At the r²SCAN+rVV10 level, the reaction Ru(tmm)(CO)3 → C7H5O3Ru* + H* (by C-H scission; Ru(tmm)(CO)3 = tricarbonyl(trimethylenemethane)ruthenium) at a full inhibitor layer of 3-hexyne (bound by hexyne → C6H9* + ½ H2; 3.4 per nm²) on bare Co(0001) slab (supercell area of 1.47 nm²) (remark: not checked against measurements; the top may be a constrained point on the way into the layer) shows a transition-state level, with the zero of energy at the separated reactants of 1.90 eV and a transition-state destabilization by the inhibitor (positive if raised), inhibited minus uninhibited surface at their respective best sites of 4.29 eV.
At the ωB97M-V//ωB97X-D3(BJ) level, the removal of one bromine atom from an isolated SiH2BrI molecule to leave SiH2I (remark: not checked against measurements) shows a bond dissociation energy D_0 of 3.84 eV.
According to r²SCAN+rVV10, one tungsten atom on an unsupported GaSe monolayer with one selenium vacancy on the upper side (landing site for approach from below) has a net atomic charge of W from Bader analysis of 0.89 e, a W magnetic moment (Hirshfeld) of 1.40 μ_B, a M_tot of 2 μ_B, a minimum W–Se distance of 2.45 Å and a minimum W–Ga distance of 2.47 Å.
At the RPBE + transition-state theory with r²SCAN vibrations level, Ni5Al3 (Cmmm, no. 65) (stoichiometric, a < b) (remark: the same calculation in r2SCAN missed its lab check on diffusion in compounds; a lower path may exist) shows an Ea(Df.u., ∥ b, 300 °C) for net transport of whole formula units, non-tracer of 3.28 eV, a log10 of the mass-transport (not tracer) diffusion coefficient of whole formula units in cm²/s at 100 °C along the b axis of -43.6, a log10 of the mass-transport (not tracer) diffusion coefficient of whole formula units in cm²/s at 300 °C along the b axis of -28.1 and a log10 of the mass-transport (not tracer) diffusion coefficient of whole formula units in cm²/s at 400 °C along the b axis of -23.9.
According to r2SCAN, an O atom (neighbours Zn at 1.94 Å (which has 3 O), Zn at 1.97 Å (4 O), Zn at 2.05 Å (4 O), Zn at 2.14 Å (4 O); 2.52 Å from the defect) at interstitial H (charge 0; as H on metal; nearest metals Zn at 1.7 Å, Zn at 1.7 Å, Zn at 2.4 Å, Ga at 3.0 Å and Ga at 3.3 Å) in amorphous Ga-Zn mixed oxide with a molar Ga-to-Zn ratio of 1:5 (remark: a learned potential made the glass; this form is never the stable one in HSE06) has a ¹⁷O Fermi contact term of -34.5 MHz, a ¹⁷O hyperfine tensor eigenvalue closest to zero of -8.1 MHz, a ¹⁷O hyperfine tensor eigenvalue of second-largest magnitude of -8.5 MHz and a largest-magnitude principal value of the ¹⁷O hyperfine tensor of -86.8 MHz.
According to r²SCAN-D4//ωB97X-D3(BJ), the electron-induced cleavage of a free TaCl5(C2H4) molecule into neutral TaCl5, the C2H4⁺ fragment ion and 2 outgoing electrons (remark: not checked against measurements) has a thermodynamic threshold energy at 0 K of 10.43 eV.
According to HSE06, amorphous indium gallium zinc oxide (In:Ga:Zn = 2:1:3 in atomic ratio) with interstitial hydrogen (realization no. 5 of the 162-atom cell, electron chemical potential at the CBM, atomic reference ½H2) (remark: a learned potential made the glass; the activation energy is too high, to judge by measurements) has a ΔEf(min) + ΔEm(long-range) for charge state +1 of 0.14 eV.
At the CCSD(T)//ωB97X-D3(BJ) level, the gas-phase dissociative ionization e⁻ + Au(OH) → Au + OH⁺ + 2 e⁻ (remark: not checked against measurements) shows a thermodynamic threshold energy at 0 K of 15.30 eV.
At the r2SCAN level, O hopping between interstitial positions in fcc Rh (path: the lowest for long-range travel) shows a diffusion energy barrier of 1.55 eV.
At the r2SCAN level, a Ga atom (bonded to 5 O; 3.95 Å from the defect) at an O vacancy holding one H (charge -1; as H on metal; the missing O was bonded to 2 In and 1 Zn; nearest metals In at 2.0 Å, Zn at 2.3 Å, In at 2.5 Å, Ga at 2.8 Å and Ga at 3.4 Å) in amorphous In-Ga-Zn-O (In:Ga:Zn = 3:2:1) (remark: not checked against measurements; a learned potential made the glass; it may ionize in a larger cell; metals trap two of the electrons, and in HSE06 such forms are almost never as stable as charge +1; without the cell's charged background, about 0.2 eV higher per unit of positive charge; with the core hole its sign may differ) shows an initial-state ΔBE(Ga 1s) vs. the Ga mean in the defect-free film of 0.49 eV and an initial-state gallium 1s core-electron binding energy minus that of the same atom without the defect of 0.18 eV.
According to rev-vdW-DF2 on r²SCAN+rVV10 geometries, the reaction Si-C + HF → Si-F + H-C of one molecule with one Si-C bond in hydrogenated amorphous silicon carbide (SiC:H) with 42% H (modelled as Si40C44H60) (at one 1.91 Å bond picked for a low product, with the attacked Si bonded to 1 H and 3 C, and the leaving C to 1 H and 3 Si at angles of 101°, 103° and 131° to the bond) (remark: barely checked against measurements; the glass is a bond-switching model; probably about 0.2 eV too low, to judge by coupled cluster on molecules) has a saddle-point energy (isolated molecule + pristine glass taken as zero) of 1.14 eV and an energy barrier relative to the most stable pre-reaction complex at the bond of 1.35 eV.
At the r²SCAN+rVV10 level, the reaction Si-CH3 + HCl → Si-Cl + CH4 of one molecule with one Si-CH3 bond in amorphous organosilicate dielectric (SiCOH) averaging 0.33 methyl groups per silicon atom (simulated as Si30C10O55H30) (one bond selected for low E_product, r = 1.84 Å, θ(Si–C–X) = 111°/111°/111°, nearest neighbors of attacked Si: 3 O and 1 C, of leaving C: 3 H and 1 Si) (remark: this method missed its lab check on reaction energies; the glass is a bond-switching model) shows an energy of reaction (referenced to the free gas and pristine glass, with the byproduct desorbed to the gas phase, negative when favorable) of -1.03 eV.
According to r²SCAN ΔSCF, P on Ga's site in zinc-blende GaAs (F-43m) (charge +2, atom: P with 4 As at 2.38 Å, part of the defect) (remark: such values missed their lab check, which had only other elements; the reference defect: metastable, as the same atoms form a lower defect; one k-point can split like atoms by about 0.3 eV) has an initial-state contribution to the P 2p core-level shift relative to substitutional P on the Ga site in charge state 0 of 1.90 eV.
According to PBE0-D3(BJ), gaseous TeH(iBu) has a r(Te-H) between the central atom and the ligand of 1.658 Å, a r(Te-C) between the central atom and the ligand of 2.161 Å, an IAO partial charge of the central Te atom of 0.12 e and an atoms-in-molecules (AIM) charge of the central Te atom of 0.39 e.
According to HSE06, the P–C complex (P_Si–C_O) in alpha-quartz SiO2 (P3_221, no. 154) (charge +1, spin 1, about C1 symmetry, nucleus: O with 1 P at 1.53 Å and 1 Si at 1.68 Å, 2.65 Å from the atom with the most spin) has a spin-up minus spin-down p occupation in the atom's PAW sphere of 0.028 electrons.
At the LC-ωPBE-D3(BJ)/SMD//B3LYP-D4 level, Si–O bond cleavage by H3PO4 in the low-k organosilicate cluster model Si(CH3)(OH)2-OH in aqueous solution (3 extra explicit H2O, [etchant] = 1 M, associative alternative to the lowest pathway found) (remark: this method missed its lab check) shows a free energy of activation ΔG_act (25 °C, max. rise from reactants or any prior minimum) of 80.1 kJ mol⁻¹.
According to r²SCAN+rVV10//rev-vdW-DF2, gaseous ZrC10H30N6Si in the saturated vapor over solid Zr2(C6H18N4Si)2(NMe2)4 (C6H18N4Si has SMILES CN(C)[Si]([N-2])(N(C)C)N(C)C) (molecular solid crystallizing in C2/c, primitive cell containing 2 formula units) (remark: the same calculation in rev-vdW-DF2 missed its lab check on differences between like compounds; melting and decomposition are ignored) has a mole fraction at T(P_vap = 1 Torr) of 1.1e-12.
According to r²SCAN+rVV10, Ti(OiPr)4 adsorbed on bare cubic TaN(100), distorted (adsorbed without dissociation, 0.65/nm²) (remark: the thin slab distorts; the surface is metastable, as it has a lower form) has a shortest O_ads–Ta_surf bond distance of 2.08 Å, a shortest Ti_ads–N_surf bond distance of 2.00 Å, a largest Ti-O bond length change upon adsorption of 0.317 Å and a largest C-O bond length change upon adsorption of 0.025 Å.
According to ωB97M-V/SMD//B3LYP-D4 with no outer waters, the [Cu(C10H12N2O8)(H2O)]³⁻ trianion in the aqueous phase (distorted trigonal bipyramidal, singlet, ligand bound by 2 amine N and 2 carboxyl O; ligand, in any protonation state: ethylenediaminetetraacetate) has a minimum WBI of the Cu–O bonds to the ligand's carboxyl donor atoms of 0.08, a highest Wiberg bond index for coordination of the ligand's carboxyl oxygen to copper of 0.12, a lowest Wiberg bond order from Cu to the ligand's amine N of 0.07, a highest Wiberg bond order from Cu to the ligand's amine N of 0.08 and a WBI for the Cu–O_water bond of 0.12.
According to LAK, Ta6S (P-1, no. 2) (crystal structure from r2SCAN, cell edges a, c, b in order of increasing length) has a ⟨vF⟩ of 2.65 ×10⁵ m/s.
According to LAK on r²SCAN geometries, an O atom (bonded to 2 Ga and 1 Zn; 4.00 Å from the defect) at interstitial H (charge -1; as a hydroxyl; nearest metals Zn at 2.4 Å, Zn at 2.5 Å, Zn at 2.6 Å, Zn at 2.8 Å and Ga at 2.8 Å) in amorphous Ga-Zn mixed oxide with a molar Ga-to-Zn ratio of 2:1 (remark: such values missed their lab check; a learned potential made the glass; metals trap two of the electrons, and in HSE06 such forms are almost never as stable as charge +1; includes a lasting rearrangement of the glass) has a NQCC C_Q for ¹⁷O of 4.97 MHz.
According to r²SCAN+rVV10, HfO2 in the tetragonal P42/nmc structure with Gd replacing 6.25% of the cations and F replacing 3.12% of the anions (cell and ions relaxed to zero stress, single Hf30Gd2O62F2 SQS cell) (remark: this method missed its lab check; the tetragonal cell is distorted, and is tetragonal only on average) has a ⟨ε^S⟩, static relative permittivity of 48.2, a smallest principal component of the clamped static dielectric tensor of 19.0, an intermediate principal static dielectric constant at constant strain of 50.3 and a largest eigenvalue of the static dielectric tensor at fixed strain of 75.2.
According to PBEsol on r²SCAN geometries, amorphous W36Si14N50 with one W atom replaced by Si (site average) (remark: not checked against measurements; a learned potential made the glass; some hops end in hardly any well; the glass settled further at some sites; sites were chosen for an easy hop of the host's atom) has a vacancy-mediated migration barrier into an adjacent W vacancy of 0.98 eV.
At the r2SCAN level, an H atom (neighbours Zn at 1.68 Å (which has 4 O), Zn at 1.75 Å (3 O); nearest O at 2.50 and 2.62 Å) at interstitial H (charge -1; as H on metal; nearest metals Zn at 1.7 Å, Zn at 1.8 Å, Zn at 2.9 Å, In at 3.0 Å and Ga at 3.6 Å) in InGaZnO4 (amorphous, low density, 5.24 g/cm³) (remark: such values missed their lab check, which had only other elements; a learned potential made the glass; usually not the lowest form at this charge; includes a lasting rearrangement of the glass) shows a ²H QCC (C_Q) of -0.037 MHz and a quadrupolar asymmetry of 0.67.
According to ωB97M-V//ωB97X-D3(BJ), gaseous SiH3(NEt2) (name: (diethylamino)silane) has an energy change of the cation on relaxation from the neutral geometry of -0.45 eV.
At the LAK on r²SCAN geometries level, an O atom (neighbours Ga at 1.81 Å (which has 3 O), Ga at 1.93 Å (5 O), Zn at 2.07 Å (5 O), Ga at 2.28 Å (5 O); 3.01 Å from the defect) at an O vacancy (charge +1; the missing O was bonded to 2 Ga and 1 Zn; nearest metals Ga at 1.8 Å, Ga at 1.9 Å, Zn at 2.2 Å, Zn at 3.6 Å and Zn at 3.7 Å) in amorphous In-Ga-Zn-O (In:Ga:Zn = 1:4:1) (remark: a learned potential made the glass; this form is never the stable one in HSE06) shows a spin-up minus spin-down s-electron count in the atomic PAW sphere of 0.003 electrons and an on-site p spin magnetisation within the PAW radius of 0.052 electrons.
According to r²SCAN+rVV10, monoclinic P21/c ZrO2 co-doped with Y (3.12%) and V (3.12%) on the cation sublattice (cell and ions relaxed to zero stress, single Zr30YVO64 SQS cell) has an effective coordination number of oxygen of 3.3 and a mean interatomic distance from O to its bonded neighbors of 2.126 Å.
At the r2SCAN level, the H–vacancy complex (H_i–V_O) in monoclinic HfO2 (q = -1, 4-fold coordinated O site, host O–Hf bond lengths 2.14–2.25 Å) shows a net Bader charge of one hafnium atom located 4.3 Å from the centre of the defect of 2.64 e.
According to PBEsol, MoSi2 (I4/mmm, no. 139) (C11b-type, sheared along [100] on the (001) plane, remaining stresses relaxed to zero) (remark: not checked against measurements) has an engineering shear strain at peak shear stress of 24.5 %.
According to HSE06 ΔSCF on r²SCAN geometries, the O atom (of those within 4 Å) whose 1s level changes most at an O vacancy holding one H (charge -1; with two electrons trapped on metals) in amorphous In-Zn mixed oxide with a molar In-to-Zn ratio of 1:3 (remark: not checked against measurements; a learned potential made the glass; without the cell's charged background, about 0.2 eV higher per unit of positive charge; most sites may ionize in a larger cell; some sites include a lasting rearrangement of the glass; most sites are probably less stable than at charge +1) has a mean O 1s core-level binding-energy shift over 9 sites (relative to the O mean in the defect-free film) of -0.43 eV, a ΔBE(O 1s) relative to the O mean in the defect-free film (min of 9 sites) of -1.26 eV and an O 1s core-level binding energy shift relative to the O average in the defect-free film (maximum over 9 sites) of 0.81 eV.
At the PBEsol level, D03 Cu3Al (r2SCAN-relaxed structure) (remark: the lattice has imaginary phonons at 295 K in one or more functionals) shows a ⟨vF⟩ of 12.0 ×10⁵ m/s.
According to transition-state theory on optB88-vdW//r²SCAN+rVV10 (no better than guessing on published processes), the initial uptake of tetrakis(dimethylamido)hafnium after the inhibitor pyridine (100 Pa; a full layer wherever it stays) on bare Mo(110) versus amorphous HfO2 with 6.7 OH per nm² (precursor at 10 Pa) (remark: r2SCAN+rVV10 missed its lab check on sticking probabilities; first steps on ideal surfaces, not a film's selectivity; one patch of a glass that a learned potential made; this approach missed its lab check on selectivity) has a log10 of the uptake selectivity for Mo(110) over HfO2 (ratio of rates) at 150 °C of -25.1, a log10 of the uptake selectivity for Mo(110) over HfO2 (ratio of rates) at 250 °C of -22.3 and a log10 of the uptake selectivity for Mo(110) over HfO2 (ratio of rates) at 350 °C of -20.3.